Crystal & Space group & System & Theory & Frequency below which heat is carried in 100 nm grains (50%) [cm-1] & Frequency below which heat is carried in 100 nm grains (90%) [cm-1] \\
\hline
PdSe & P4₂/m & T/K = 600 & r2SCAN & 46 & 124 \\
BaPtGeO6 & P312 & at 600 K & r2SCAN & 59 & 164 \\